Simulation summary

With r²SCAN, we obtain for intermetallic Y3Zn3Ga8 (Immm) a N(EF) of 0.31 per eV per atom.